Task: estimate the PET-MAD-S 1.6 (machine-learned potential) result for Nb3Ru intermetallic (Immm, orthorhombic).
Answer: wavenumber of the lowest-lying optical phonon at the Brillouin zone centre (negative if imaginary) 142.6 cm-1

Q: What does r²SCAN give for Be2CdHgS4 (I-4)?
A: The calculated VBM–CBM gap is 2.24 eV.